gaseous CHClI⁻, singlet, anion of: chloroiodomethyl radical
functional: ωB97X-D3(BJ)
R_C–H: 1.102 Å
R_C–Cl: 1.859 Å
R_C–I: 2.254 Å
Cl–C–H interatomic angle: 99 °
Cl–C–I interatomic angle: 105 °
H–C–I interatomic angle: 96 °